Simulation summary

DFT-r2SCAN predicts that NiPPt5 in P4/mmm, No. 123 has a calculated bandgap of 0.00 eV.